Computed values

DFT (LDA) predicts that a Heusler LiPd$_2$Ga(110) slab (8.4 Å film) has a DOS within ~0.2 eV of E$_F$ of 0.431 states/eV per atom.
DFT (PBEsol) gives a Sn$_2$Si$_2$Ge$_3$C(010) slab in No. 8 (9.7 Å film) a DOS within ~0.2 eV of E$_F$ of 0.314 states/eV per atom.
DFT (PBE) gives B20 manganese monosilicide in No. 198 a DOS within ~0.2 eV of E$_F$ of 0.610 states/eV per atom, a degree of spin polarisation around E$_F$ of -54.07 % and a max. atomic spin moment m$_s$ of 1.039 μB. As measured, it has an ordered moment of 0.4 μB (cubic B20, for Mn, helimagnetic ordered state).
DFT (LDA) predicts that MoAl$_2$ in No. 65 has a DOS within ~0.2 eV of E$_F$ of 0.726 states/eV per atom.